Relaxed structures from a DFT study of an O vacancy near the interface of HfO2 on GaN(0001)

They can include metastable forms and reference structures, such as a clean host or a free molecule. Learned potentials proposed many of the starting structures, and made any amorphous part.

A periodic cell (Ga150H8Hf72N150O145, charge +2), relaxed in HSE06:
525
Lattice="11.037 11.47 0 -11.92 11.47 0 0.3635 -0.1144 23.3649" pbc="T T T"
N 0.586 1.655 0.105
N -2.575 2.639 0.096
N -6.606 6.412 0.138
N 4.857 6.431 0.131
N -1.221 7.863 0.07
N -10.493 10.295 0.098
N 0.983 10.279 0.128
N -5.196 11.899 0.084
N 6.261 11.906 0.092
N -2.996 14.096 0.077
N -6.154 14.912 0.062
N 5.272 14.895 0.123
N -1.674 19.372 0.105
N 2.553 4.045 0.184
N -0.486 4.755 0.209
N -4.46 8.633 0.155
N 6.997 8.651 0.198
N -7.308 9.362 0.177
N 4.149 9.363 0.177
N 0.137 13.144 0.188
N 2.107 15.468 0.169
N -0.988 16.215 0.156
N 1.395 18.523 0.154
N -3.483 5.635 0.302
N 1.855 7.077 0.263
N -2.145 10.953 0.304
N 9.321 10.969 0.316
N -8.272 12.499 0.28
N 3.197 12.48 0.344
N -3.929 17.135 0.267
Ga 4.366 4.62 0.746
Ga 0.531 8.46 0.723
Ga -2.636 9.088 0.7
Ga -8.674 10.622 0.722
Ga 0.122 19.924 0.706
Ga -3.106 20.58 0.725
Ga -0.786 2.962 0.804
Ga -1.658 6.121 0.84
Ga -5.634 10.069 0.818
Ga 5.823 10.089 0.834
Ga 2.789 10.624 0.765
Ga -3.43 12.337 0.796
Ga 8.022 12.348 0.8
Ga -6.53 13.132 0.825
Ga -1.222 14.416 0.829
Ga -4.371 15.285 0.783
Ga 7.053 15.279 0.818
Ga 3.89 16.084 0.786
Ga 0.791 16.766 0.809
Ga -2.108 17.603 0.836
Ga 1.24 5.318 0.892
Ga -7.931 7.641 0.89
Ga 4.921 13.126 0.869
Ga -9.672 13.71 0.911
Ga -4.856 6.873 0.955
Ga 6.628 6.882 0.955
Ga 3.57 7.668 0.958
Ga -11.818 11.432 0.96
Ga -0.339 11.454 0.961
Ga 1.796 13.703 0.952
N 4.441 4.597 2.73
N 0.496 8.418 2.723
N -2.602 9.152 2.705
N -8.745 10.691 2.72
N 0.066 19.886 2.703
N -3.044 20.63 2.716
N -0.817 3.013 2.783
N -3.93 3.83 2.777
N 1.347 5.341 2.825
N -1.721 6.119 2.797
N -7.908 7.641 2.82
N -5.653 9.985 2.773
N 5.816 9.994 2.788
N 2.726 10.69 2.757
N -3.458 12.252 2.751
N 8.013 12.252 2.755
N -6.549 13.029 2.76
N 4.922 13.029 2.802
N -9.657 13.74 2.827
N -1.256 14.495 2.8
N -4.352 15.303 2.751
N 3.983 16.07 2.763
N 0.898 16.807 2.775
N -2.153 17.593 2.783
N -4.828 6.876 2.854
N 6.66 6.875 2.85
N 3.581 7.651 2.864
N -11.858 11.445 2.851
N -0.383 11.447 2.865
N 1.822 13.745 2.873
Ga -2.594 2.554 3.415
Ga 2.694 4.075 3.411
Ga -0.419 4.814 3.42
Ga -3.479 5.605 3.442
Ga 4.89 6.353 3.443
Ga 1.786 7.138 3.416
Ga -1.27 7.912 3.388
Ga -4.351 8.681 3.409
Ga 7.125 8.688 3.409
Ga -7.424 9.435 3.388
Ga 4.054 9.452 3.425
Ga -10.497 10.164 3.399
Ga 0.968 10.169 3.417
Ga -2.173 10.928 3.4
Ga 9.305 10.935 3.401
Ga -5.217 11.755 3.406
Ga 6.255 11.763 3.429
Ga -8.308 12.46 3.393
Ga 3.163 12.467 3.431
Ga -3.027 14.023 3.417
Ga -6.126 14.816 3.385
Ga 5.332 14.82 3.422
Ga 2.236 15.554 3.435
Ga -0.848 16.291 3.426
Ga -3.905 17.073 3.433
Ga 1.349 18.593 3.401
Ga -1.701 19.386 3.378
Ga 0.491 1.768 3.458
Ga 0.048 13.24 3.477
Ga 4.435 17.83 3.452
N -7.433 9.408 5.346
N -8.316 12.462 5.343
N -6.113 14.78 5.337
N -1.71 19.363 5.346
N 0.489 1.766 5.391
N 2.704 4.065 5.364
N -0.407 4.822 5.38
N -3.487 5.598 5.393
N 4.914 6.36 5.38
N 1.806 7.125 5.372
N -1.277 7.895 5.356
N -4.356 8.652 5.367
N 7.129 8.66 5.363
N 4.047 9.423 5.374
N 0.947 10.175 5.374
N -2.161 10.935 5.357
N 9.32 10.937 5.354
N -5.223 11.714 5.354
N 6.252 11.725 5.374
N 3.161 12.472 5.38
N 0.048 13.243 5.417
N -3.027 14.006 5.379
N 8.44 14.011 5.375
N 5.349 14.788 5.374
N 2.258 15.542 5.393
N -0.835 16.295 5.39
N -3.909 17.068 5.38
N 4.461 17.826 5.397
N 1.369 18.584 5.366
N 0.509 21.637 5.355
Ga 2.269 2.264 5.963
Ga -0.836 3.042 6.02
Ga 4.48 4.572 5.972
Ga 1.363 5.335 5.984
Ga -1.721 6.113 6.003
Ga -4.813 6.877 6.027
Ga 6.686 6.878 6.001
Ga 3.581 7.637 5.982
Ga 0.481 8.396 6.002
Ga -2.601 9.162 6.016
Ga 8.892 9.158 6.012
Ga -5.677 9.926 5.992
Ga 5.813 9.936 6
Ga -8.757 10.671 5.975
Ga 2.715 10.688 5.997
Ga -0.396 11.446 5.994
Ga 11.091 11.436 5.982
Ga -3.464 12.216 6.01
Ga 8.017 12.22 6.007
Ga -6.546 12.987 5.962
Ga 4.928 12.997 6.002
Ga 1.827 13.745 6.003
Ga -1.271 14.521 6.047
Ga -4.349 15.282 5.998
Ga 7.115 15.282 6.018
Ga 4.025 16.046 6.029
Ga 0.929 16.807 6.027
Ga -2.143 17.585 6.016
Ga 3.135 19.104 6.004
Ga 0.048 19.855 6
N 2.267 2.251 7.909
N 4.496 4.565 7.909
N 3.581 7.62 7.939
N -5.682 9.909 7.944
N 5.813 9.92 7.95
N -8.759 10.656 7.92
N 2.715 10.676 7.943
N 11.09 11.438 7.937
N -0.395 11.45 7.948
N -6.536 12.967 7.906
N -0.829 3.034 7.986
N 1.365 5.321 7.951
N -1.732 6.101 7.965
N -4.82 6.869 7.997
N 6.687 6.87 7.959
N 0.474 8.384 7.96
N -2.606 9.162 7.974
N 8.893 9.153 7.97
N -3.46 12.2 7.97
N 8.026 12.205 7.958
N 4.946 12.982 7.952
N 1.832 13.726 7.953
N -1.265 14.514 8.025
N -4.341 15.271 7.953
N 7.124 15.27 7.976
N 4.039 16.028 7.981
N 0.938 16.79 7.995
N -2.146 17.573 7.98
N 3.138 19.088 7.966
N 0.039 19.839 7.954
Ga 2.732 4.038 8.479
Ga 4.916 6.349 8.549
Ga 1.813 7.114 8.547
Ga 0.934 10.184 8.542
Ga -8.304 12.446 8.494
Ga -6.113 14.747 8.536
Ga 0.502 21.629 8.53
Ga 0.507 1.74 8.56
Ga -0.416 4.833 8.586
Ga -3.497 5.588 8.61
Ga -1.303 7.882 8.607
Ga -4.367 8.659 8.638
Ga 7.132 8.654 8.616
Ga -7.433 9.395 8.597
Ga 4.049 9.404 8.555
Ga -2.136 10.928 8.634
Ga 9.338 10.928 8.62
Ga -5.233 11.678 8.578
Ga 6.264 11.698 8.586
Ga 3.18 12.463 8.551
Ga 0.076 13.214 8.598
Ga -3.046 13.979 8.604
Ga 8.435 13.981 8.598
Ga 5.364 14.758 8.618
Ga 2.277 15.501 8.587
Ga -3.911 17.059 8.594
Ga 4.445 17.813 8.63
Ga 1.375 18.586 8.604
Ga -1.722 19.351 8.644
Ga -0.831 16.316 8.65
N 2.774 4.015 10.412
N -8.286 12.44 10.417
N 0.53 1.739 10.548
N 4.899 6.341 10.509
N 1.795 7.088 10.532
N 4.051 9.387 10.506
N 0.937 10.18 10.48
N -5.226 11.657 10.526
N 6.297 11.686 10.534
N 3.221 12.438 10.484
N -6.116 14.733 10.477
N 2.298 15.449 10.534
N 0.507 21.621 10.461
N -0.422 4.836 10.579
N -3.518 5.578 10.576
N -1.31 7.878 10.562
N -4.375 8.665 10.599
N 7.12 8.652 10.573
N -7.436 9.393 10.561
N -2.108 10.927 10.604
N 9.356 10.932 10.582
N 0.1 13.208 10.576
N -3.06 13.958 10.592
N 8.441 13.968 10.568
N 5.383 14.745 10.584
N -3.93 17.046 10.552
N 4.413 17.792 10.606
N 1.361 18.576 10.565
N -1.73 19.347 10.609
N -0.83 16.314 10.657
Ga 2.346 2.238 10.985
Ga 1.416 5.233 10.973
Ga 0.459 8.417 11.031
Ga 2.718 10.664 11.045
Ga -0.824 3.025 11.091
Ga 4.517 4.546 11.076
Ga 6.674 6.867 11.127
Ga 3.576 7.62 11.097
Ga -8.775 10.684 11.059
Ga -6.541 12.949 11.106
Ga 1.908 13.667 11.141
Ga -1.261 14.489 11.073
Ga -4.396 15.269 11.124
Ga 0.04 19.885 11.134
Ga -1.777 6.126 11.243
Ga -4.84 6.889 11.157
Ga 5.795 9.944 11.178
Ga -0.344 11.423 11.247
Ga 11.135 11.382 11.156
Ga -3.488 12.131 11.169
Ga 8.033 12.175 11.219
Ga 4.978 12.943 11.174
Ga 7.143 15.251 11.178
Ga 4.018 15.981 11.23
Ga 1.013 16.744 11.155
Ga 3.109 19.108 11.22
Ga -2.608 9.151 11.326
Ga 8.878 9.157 11.326
Ga -5.706 9.931 11.288
Ga -2.208 17.59 11.318
O 1.825 5.072 12.785
O 2.437 2.324 12.882
O -0.861 2.812 12.945
O 0.607 8.488 12.906
H -2.624 9.241 12.888
H 8.822 9.279 12.878
O 2.632 10.735 12.871
O -8.938 10.924 12.856
O -6.594 12.811 12.904
O -1.366 14.213 12.925
O 1.586 16.803 12.911
O -2.143 6.277 13.048
O 6.395 6.828 12.98
O -5.112 6.877 13.011
O 3.437 7.691 12.983
O 5.687 10 13.049
O -11.566 11.333 13.027
O 5.034 12.703 12.994
O 2.036 13.419 13.02
O -4.485 15.22 13.014
O -7.225 15.908 12.984
O 0.229 20.018 13.012
O -3.757 3.777 13.126
O -0.041 11.456 13.127
O -3.611 12.056 13.093
O 7.989 12.223 13.143
O 4.23 15.689 13.092
O -2.599 17.717 13.113
O 2.968 19.327 13.111
O -5.772 9.938 13.174
Hf 1.585 6.897 13.68
Hf 0.625 1.658 13.821
Hf -3.155 13.937 13.891
Hf 1.126 18.428 13.911
Hf 3.092 3.908 14.027
Hf -5.136 5.101 14.02
Hf 5.242 8.171 14.023
Hf 3.493 12.203 14.034
Hf 0.192 13.389 13.996
Hf -7.87 12.083 14.144
Hf 1.183 10.033 14.222
Hf 8.508 13.962 14.214
Hf -5.629 16.622 14.239
Hf -6.384 8.081 14.275
Hf -10.21 10.085 14.371
Hf -4.458 10.967 14.632
Hf 6.896 11.146 14.566
O -0.009 5.988 14.719
Hf 3.119 15.792 14.85
O -0.457 17.412 14.753
O 4.345 17.629 14.788
Hf -2.007 6.146 14.937
O 6.918 9.02 14.891
O 1.083 14.985 14.894
O 4.851 6.369 14.975
Hf -2.448 17.555 15.029
O -0.931 1.49 15.121
O 1.384 3.138 15.1
O 2.495 5.568 15.117
O -4.609 8.87 15.065
O -8.276 10.262 15.126
O -9.919 12.16 15.06
O -2.885 15.505 15.091
O 1.663 8.128 15.258
O 2.779 10.67 15.302
O -1.575 13.214 15.324
O -7.917 13.878 15.296
O 7.132 13.141 15.423
O -3.948 5.817 15.549
O -6.259 11.73 15.545
O 5.087 11.684 15.507
O -4.186 13.12 15.509
O 3.375 13.691 15.526
O 1.993 17.427 15.502
O 0.844 12.339 15.561
O 0.941 19.746 15.567
O -1.771 4.149 15.666
O -0.121 9.889 15.74
O 5.103 15.463 15.663
O -4.42 17.663 15.666
O 4.316 8.576 15.826
O -2.817 10.63 15.821
O -0.591 21.713 15.822
O -5.986 15.54 15.94
O 8.477 10.752 15.967
Hf 0.683 4.692 16.107
O -1.717 7.685 16.308
O -7.221 8.315 16.264
Hf 0.304 16.29 16.297
O -2.234 19.339 16.295
Hf 3.297 6.954 16.424
Hf 7.771 8.787 16.657
Hf -3.493 8.869 16.75
Hf -0.851 11.588 16.653
Hf 10.138 11.692 16.69
Hf 5.366 13.536 16.685
Hf -5.745 13.612 16.718
Hf -9.322 13.47 16.835
Hf -7.201 10.304 16.875
Hf 4.1 10.325 16.859
Hf -2.42 14.452 16.888
O -1.758 16.497 16.922
O 1.151 6.432 17.133
Hf 0.21 8.381 17.104
Hf 1.923 13.497 17.117
O 2.163 15.622 17.079
Hf 2.435 18.589 17.148
O 2.396 4.081 17.224
O -5.215 10.008 17.21
O 6.181 10.015 17.163
Hf -0.478 20.097 17.169
O -0.242 14.592 17.288
Hf -5 5.415 17.374
O 6.743 14.862 17.427
O 4.061 17.303 17.406
O 4.578 5.883 17.531
Hf -5.223 16.862 17.513
O 0.837 1.489 17.588
O -4.294 14.809 17.588
O 0.264 17.942 17.557
O 2.333 8.7 17.694
O -8.422 11.792 17.674
Hf -2.359 3.656 17.772
O 3.072 11.877 17.761
O -0.279 4.297 17.873
O -4.373 7.343 17.931
O 6.854 7.45 17.943
O 9.382 13.162 17.927
O 0.546 12.311 18.022
O -1.989 12.765 18.016
O 1.525 20.304 18.024
O -0.656 9.952 18.147
O 3.857 14.116 18.196
O -1.278 21.77 18.188
O -5.817 12.288 18.33
O 5.658 12.291 18.326
O -7.75 14.06 18.262
O -3.086 5.382 18.496
O -3.179 9.779 18.526
O 8.232 9.512 18.657
O -3.494 17.276 18.743
Hf 3.75 4.531 18.843
Hf 3.266 16.013 18.839
Hf -1.511 17.221 18.818
O -7.07 9.857 18.924
O 4.413 9.87 18.888
Hf 0.805 5.652 19.06
O -0.182 7.378 19.083
Hf 6.402 10.491 19.135
O -1.444 19.23 19.113
Hf -5.006 10.381 19.227
Hf -0.394 13.654 19.25
O 2.487 18.013 19.195
Hf -0.025 2.36 19.255
O 2.677 6.354 19.271
O -6.118 16.088 19.256
O 5.298 16.213 19.276
O 1.51 14.581 19.381
O -1.696 15.278 19.473
O 1.7 3.687 19.56
Hf 2.879 8.794 19.638
Hf -7.517 12.367 19.6
O -1.729 3.392 19.709
Hf 3.873 12.35 19.658
Hf -3.999 19.032 19.747
Hf -3.46 6.978 19.816
Hf -8.652 8.958 19.832
Hf -1.723 10.353 19.84
Hf 9.661 10.455 19.942
O -0.084 0.642 20.297
O 2.401 10.609 20.306
O -4.837 8.654 20.364
O 6.48 8.874 20.441
O 7.947 11.606 20.375
O -0.525 11.944 20.404
O -2.215 8.405 20.488
O -8.991 10.787 20.508
O -3.485 11.496 20.468
O -6.086 11.375 20.776
O 5.326 11.38 20.763
O -6.357 13.808 20.767
O 5.012 13.793 20.774
O 0.927 19.388 20.919
O 3.742 4.649 21.011
O -1.834 5.916 21.04
O 4.118 7.78 20.95
O -9.226 13.156 21.017
O 3.342 16.048 20.997
O -1.919 17.441 20.991
O -2.86 20.222 21.018
O -7.448 7.907 21.103
O 1.574 8.062 21.062
O 0.758 16.601 21.127
O 0.96 5.61 21.166
O -4.674 6.227 21.245
O 2.366 12.898 21.166
O -3.94 14.848 21.209
Hf -5.75 15.715 21.189
Hf 5.518 15.704 21.23
O -5.053 17.858 21.161
O -0.712 21.379 21.198
O 0.02 2.996 21.318
Hf -0.488 7.629 21.251
O -0.342 9.7 21.25
O -0.387 14.245 21.304
O 7.33 14.783 21.302
Hf -1.062 19.324 21.335
Hf 2.191 17.854 21.435
Hf -4.729 12.68 21.486
Hf 6.649 12.706 21.486
Hf 1.948 3.429 21.62
Hf -1.722 3.954 21.64
Hf 2.739 6.485 21.623
Hf 1.02 11.239 21.562
Hf -10.499 11.485 21.614
Hf 1.568 14.761 21.554
Hf -1.907 15.452 21.619
Hf -5.673 7.966 22.03
Hf 5.801 7.995 22.068
H -7.912 12.5 22.634
H -3.683 17.249 22.642
H -3.236 5.757 22.679
H -1.699 10.88 22.658
H 9.76 10.861 22.67
H 3.503 12.481 22.697
